a bilayer of H-MoSTe (Te-Mo-S from the bottom) on WSe2 in AbA CbC stacking, sites lettered from the bottom, anions in capitals, strained to a common lattice; rev-vdW-DF2 (remark: not checked against measurements); valence-band maximum (VBM) vs. vacuum above the slab -6.169 eV; E_C − E_vac,top -5.168 eV
the aqueous cleavage of the B-O bond of B(OH)2-OSi(OH)3 (a cluster model of borosilicate glass) by two HF, 3 further explicit waters, etchant at 1 mol/L, its parts already together, associative path; LC-ωPBE-D3(BJ)/SMD//B3LYP-D4 (remark: this method missed its lab check); Gibbs energy of activation at 25 °C taken as the largest increase from the reactants or any preceding minimum 50.5 kJ mol⁻¹; log₁₀(k_TST/s⁻¹) per bond (25 °C, [preassociated etchant] = 1 M) 3.9
gaseous SiH(NsBu2), name: (di-sec-butylamido)hydridosilicon; binary-encounter-Bethe (BEB) theory on Hartree-Fock orbitals with an ωB97M-V threshold (remark: not checked against measurements); peak electron-impact TICS 26.5 Å²; incident electron energy at maximum ionization cross section 72 eV
a-Si:H (10% H, H₁₂Si₁₀₈ cell), one CH4 molecule, at one cell's bottleneck, in a ring of 9 Si atoms, centred 1.64 Å from the nearest atom of the undisturbed glass, closest contact H to H 1.96 Å, at the transition state; r²SCAN+rVV10 (remark: a learned potential made the glass; bonds of the glass change; a lower path may be missing); highest harmonic normal-mode frequency of the gas species with the glass network fixed 3160 1/cm; guest harm. vib. freq. (2nd highest, glass fixed) 3130 1/cm; 3rd highest harmonic eigenfrequency of the guest with the glass immobilised 3100 1/cm; ω_harm of the guest (4th highest mode, fixed host) 2990 1/cm; ω_harm of the guest (5th highest mode, fixed host) 1510 1/cm; ω_harm of the guest (6th highest mode, fixed host) 1480 1/cm
the gas-phase ligand exchange Zn(CH3)2 + AlCl3 → Zn(CH3)Cl + Al(CH3)Cl2; collision theory for hard spheres 5 Å across (remark: not checked against measurements; no saddle was found, and the real rate may be far lower); upper bound on log10 k_HPL at 100 °C (k in cm³/molecule/s) -9.5; upper bound on log10 k_HPL at 200 °C (k in cm³/molecule/s) -9.5; upper bound on log10 k_HPL at 300 °C (k in cm³/molecule/s) -9.4; upper bound on log10 k_HPL at 400 °C (k in cm³/molecule/s) -9.4
Σ3 (111) symmetric tilt grain boundary about the [1-10] axis in CsCl-type RuAl, with S substituting for Ru, GB solute coverage = 3.24 atoms nm⁻²; r²SCAN + Landauer transport (remark: this method missed its lab check on pure metals' clean boundaries; may not be converged); segregation-induced change in GB specific resistance 0.69 fΩ m²; Sharvin-corrected specific resistance 2.19 fΩ m²; average reflection probability R 75.3 %; Landauer conductance per unit cross-sectional area 0.3431 ×10¹⁵ S/m²
rock salt ZrN in Fm-3m, cubic, F_N defect; DFT (PBEsol) (remark: not checked against measurements); relaxation volume ΔV_rel 3.7 Å3; formation energy sensitivity to equibiaxial tensile strain in the (001) plane, ∂E_form/∂ε -99 meV/%; ∂E_form/∂ε for [100] uniaxial loading with free lateral relaxation, tensile strain positive -42 meV/%
La₂Rh₂In in P4/mbm, tetragonal, after r2SCAN structural relaxation; HSE06 hybrid DFT; ρ₀λ product along a (constant mean free path approximation) 30.8 ×10⁻¹⁶ Ω m²; ρ₀λ product along c (constant mean free path approximation) 15.0 ×10⁻¹⁶ Ω m²; ρλ product (constant mean free path, from the direction-averaged conductivity) 22.9 ×10⁻¹⁶ Ω m²
TiN(111) with a full monolayer of O at the next-layer N lattice sites and 1/3 ML H bonded to O, reaction O-H* + RuCpEt(CO)2 → O-Ru(C5H5)(CO)2* + C2H6 (RuCpEt(CO)2 = dicarbonyl(cyclopentadienyl)(ethyl)ruthenium), 0.93 nm² supercell; RPBE//r²SCAN+rVV10 (remark: r2SCAN+rVV10 missed its lab check on barriers); barrier height measured from the adsorbed state 2.79 eV; apparent activation energy relative to the separated reactants 3.02 eV
gaseous Hf(NMe2)3(OMe)⁺, doublet, cation of: tris(dimethylamido)(methoxo)hafnium; ωB97X-D3(BJ); maximum integrated Hirshfeld spin density on one dimethylamino group 0.91; Hirshfeld spin population of the methoxide ligand 0.00
the aqueous cleavage of the Si-O bond of Si(OSiH3)2(OCH3)-OSiH3 (a cluster model of SiO2) by HF with H3O⁺, 3 further explicit waters, etchant at 1 mol/L, its parts already together, associative path; B3LYP-D4/C-PCM (remark: this method missed its lab check); increase in Gibbs energy at 25 °C across the pair of points setting the barrier in ωB97M-V 65.6 kJ mol⁻¹
gaseous bis(tert-butylimido)bis(dimethylamido)molybdenum (Mo(NtBu)2(NMe2)2), N atom (bonded to 2 C and Mo; one of 2 alike), in the isolated-molecule limit; r²SCAN+rVV10; bond distance R(N–C) 1.45 Å; bond distance R(N–Mo) 1.97 Å
SiFI₃* dissociation to SiI₃* + F* on Si-terminated RhSi(011), a MnP-type structure indexed with b < a < c; r²SCAN+rVV10//rev-vdW-DF2 (remark: the same calculation in rev-vdW-DF2 missed its lab check; the path may rise further; only an estimate, as no saddle converged; a reactant or product has no intact minimum; further bonds break past the saddle); activation energy from the adsorbed reactant 0.42 eV; E_a,app (from the gas-phase reactant) -0.49 eV
ScI⁺ formation from gaseous ScI₂⁺ by neutral loss of I; ωB97M-V//ωB97X-D3(BJ) (remark: not checked against measurements; unsure, as CCSD(T) disagrees); dissociation energy at 0 K 2.79 eV
vacancy of S in unsupported monolayer SnS in the puckered phase; r²SCAN+rVV10 + spin-orbit coupling (remark: such values missed their lab check); (1+/0) CTL above the VBM 0.50 eV; (1+/0) CTL below the CBM 1.28 eV; vacuum-aligned ε(+1/0) -4.46 eV; (0/1-) CTL above the VBM 1.57 eV; (0/1-) CTL below the CBM 0.22 eV; vacuum-aligned ε(0/-1) -3.39 eV
a-HfSiO₄, reaction Hf-O + H2 → Hf-H + H-O of one molecule with one Hf-O bond, one typical site: 2.24 Å bond, attacked Hf with 6 O neighbors, leaving O with 1 Si and 2 Hf neighbors, angles to the bond 104° and 127°; rev-vdW-DF2 on r²SCAN+rVV10 geometries (remark: barely checked against measurements; a learned potential made the glass; probably about 0.2 eV too low, to judge by coupled cluster on molecules; the search is unsure in glasses with a metal; the attacked bond doesn't fully break); energy of the transition state with respect to the separated reactants (free molecule and glass) 2.12 eV; activation barrier ΔE‡ referenced to the molecule's most stable precursor state at the bond 2.16 eV
the gas-phase reaction SiCl2(CH3)2 → SiCl2(CH2)(CH3) + H; a collision-limit estimate on ωB97M(2)//PBE0-D3(BJ) with Lindemann falloff (remark: not checked against measurements); log10(k_max / s⁻¹) at 300 °C in 100 Pa N₂, with k_max an upper bound on the rate constant -21.6
TiO₂ (anatase, (101) surface, no adsorbates), ordered monolayer of the amine C12H27N (R-NH2 → RNH2*, R = dodecyl), areal density 3.45 nm⁻², 2-molecule supercell; optB88-vdW on rev-vdW-DF2 geometries (remark: this kind of calculation missed its lab check; such changes were mostly too negative); work function shift relative to the uncoated surface, from the vacuum potential step in the absence of band bending -2.27 eV
cluster of 2 Ru atoms on Co(0001), lowest-energy structure found, unreacted with the surface; r²SCAN+rVV10 (remark: this method missed its lab check); cluster binding energy per atom vs. separated adatoms on the surface (positive = bound) 0.13 eV; E_(N−1) + E_1 − E_N (adsorbed clusters and isolated adatom) 0.27 eV; formation energy per atom relative to the bulk metal 1.61 eV; average binding energy per atom of the supported cluster, free-atom reference (positive = bound) 5.06 eV
O_i in a-In-Ga-Zn-O (In:Ga:Zn = 4:1:1), at a site where it rests at charge 0 as a peroxide ion, with O bonded to Ga at 1.94 Å, Zn at 2.11 Å, In at 2.47 Å, and O bonded to In at 2.25 Å, In at 2.29 Å; HSE06 hybrid DFT (remark: a learned potential made the glass; not checked against measurements, and a related check on crystals missed; a single hole may be bound too weakly; one site in one model); (0/1-) CTL below the CBM 0.79 eV; (1-/2-) CTL below the CBM 0.60 eV; (0/1-) CTL above the VBM 1.44 eV; (1-/2-) CTL above the VBM 1.63 eV
isolated neutral Ca–Pd atom pair, lowest electronic state found, classical scattering, repulsive part of the potential, vs. center-of-mass energy; scalar-relativistic PBE0 (remark: not checked against measurements); σ_MT(E = 100 eV) 3.85 Å²; σ_MT(E = 300 eV) 2.42 Å²; σ_MT(E = 1000 eV) 1.34 Å²; σ_MT(E = 3000 eV) 0.673 Å²
amorphous In-Ga-Zn oxide (In:Ga:Zn = 2:1:2), O atom (bonded to 2 In, 1 Ga and 1 Zn; 3.00 Å from the defect) at interstitial H (charge +1; as a hydroxyl; nearest metals In at 2.6 Å, Zn at 2.7 Å, In at 2.7 Å, In at 2.7 Å and In at 2.8 Å); r2SCAN meta-GGA (remark: such values missed their lab check; a learned potential made the glass); nuclear quadrupole coupling constant C_Q of ¹⁷O -1.68 MHz; quadrupolar asymmetry parameter η_Q 0.51
clean (100)-oriented tungsten surface, one impact of a neutral 15 eV He atom, incident at 90° to the surface plane, undeflected path 1.18 and 1.37 Å from W atoms at the top and 1.5 Å below it, respectively, target temperature 0 K, depth increasing inward from the highest host atom; r²SCAN molecular dynamics (remark: one trajectory, not a mean); projectile kinetic energy E_k at time 16.3 fs 9.40 eV; projectile kinetic energy E_k at time 19.5 fs 7.23 eV; projectile kinetic energy E_k at time 29 fs 3.36 eV; projectile kinetic energy E_k at time 53.7 fs 0.15 eV; projectile kinetic energy E_k at time 118.7 fs 1.04 eV; projectile kinetic energy E_k at time 177.1 fs 1.88 eV
Ga-Zn-O in the amorphous phase (Ga:Zn at. ratio 1:5), Ga atom (neighbours O at 1.80, 1.83 and 1.89 Å; nearest metal Ga at 2.67 Å; 1.67 Å from the defect) with the most spin in its sphere at an O vacancy (charge +1; the missing O was bonded to 2 Ga and 1 Zn; nearest metals Ga at 1.4 Å, Ga at 1.7 Å, Zn at 2.6 Å, Zn at 3.1 Å and Zn at 3.2 Å); HSE06 on r²SCAN geometries (remark: a learned potential made the glass; the structure isn't a minimum in HSE06; this form is never the stable one in HSE06); l = 0 component of the spin population in the atom's PAW augmentation sphere 0.047 electrons; p-projected spin density integrated over the atomic PAW sphere 0.097 electrons; d-projected spin population within the atomic PAW sphere 0.016 electrons
Ti(N(CH₃)₂)2Cl₂* + Al(CH₃)₂* → Ti(N(CH₃)₂)2Cl* + Al(CH₃)₂Cl* on the Al-terminated γ-TiAl(110) surface; harmonic transition-state theory on RPBE//rev-vdW-DF2; log10 of the forward rate constant in s⁻¹ at 200 °C, per site at unit coverages 4.0; log10 of the forward rate constant in s⁻¹ at 300 °C, per site at unit coverages 5.4; log10 of the forward rate constant in s⁻¹ at 400 °C, per site at unit coverages 6.3; log10 of the site-normalized backward rate constant in s⁻¹ at unit coverages, 300 °C 1.6
monoclinic (P21/c) ZrO₂ with Nb on 12.5% of cation sites and N on 6.25% of anion sites, zero stress, one Zr₂₈Nb₄O₆₀N₄ special quasirandom structure (SQS); r²SCAN+rVV10; average effective coordination number of N 3.6; d_mean(N), bond length 2.117 Å
perovskite SrTiO3 with 3 Ba for Sr in 4 formula units, lowest arrangement found, (001) film clamped to the lattice of SrRuO3, space group P4mm, pseudocubic axes a ≤ b; DFT (PBEsol) (remark: not checked against measurements; for one orientation of the dopants; the cell is polar, so this may be a frozen ferroelectric's response; omits the quantum motion that keeps real SrTiO3 non-polar; includes local shifts around the defects); ionic polarisation using formal charges 23.7 μC/cm2
reaction SiCl₂Br(g) → SiCl₂(g) + Br(g); PBE0-D3(BJ)//ωB97X-D3(BJ) (remark: not checked against measurements); bond dissociation energy at 0 K 2.33 eV
hydrogenated amorphous silicon carbonitride (SiCN:H) with 21% H (modelled as Si46N32C26H28), one Ne atom, at one cell's bottleneck, in a ring of 6 Si, 3 C and 3 N atoms, centred 0.69 Å from the nearest atom of the undisturbed glass, closest contact Ne to H 2.15 Å; PBE0-D3(BJ) on r²SCAN+rVV10 geometries (remark: not checked against measurements; the glass is a bond-switching model; bonds of the glass change); activation energy for permeation, from the gas phase to the top of the easiest path through the glass 1.71 eV
LiNbO₃ in R3c, rhombohedral, LiNbO₃-type crystal, [1-100] shear loading on (0001), cell otherwise free to relax; r2SCAN meta-GGA; strain energy at 1.4% shear strain 0.4 meV atom⁻¹; strain energy at 3.5% shear strain 2.3 meV atom⁻¹; strain energy at 7% shear strain 9.2 meV atom⁻¹; strain energy at 10.5% shear strain 20.1 meV atom⁻¹; strain energy at 12.2% shear strain 26.6 meV atom⁻¹; strain energy at 14% shear strain 33.5 meV atom⁻¹
amorphous In-Zn oxide (In:Zn = 1:3), Zn atom (bonded to 4 O; to 5 O without the defect; 2.39 Å from the defect) at an O vacancy holding one H (charge -1; as H on metal; the missing O was bonded to 2 In and 2 Zn; nearest metals Zn at 1.8 Å, In at 2.0 Å, In at 2.3 Å, Zn at 2.4 Å and Zn at 3.3 Å); r2SCAN meta-GGA (remark: not checked against measurements; a learned potential made the glass; it may ionize in a larger cell; metals trap two of the electrons, and in HSE06 such forms are almost never as stable as charge +1; without the cell's charged background, about 0.2 eV higher per unit of positive charge; with the core hole its sign may differ); Zn 1s binding energy shift without final-state effects, relative to the Zn average in the defect-free film 0.19 eV; initial-state ΔBE(Zn 1s) vs. the same atom without the defect 0.48 eV
amorphous 1:3:6 indium-gallium-zinc oxide, Zn atom (bonded to 3 O at 1.86 to 2.01 Å), defect-free quenched configuration #1; HSE06 on r²SCAN geometries (remark: such values missed their lab check; a learned potential made the glass); C_Q(⁶⁷Zn) 45.8 MHz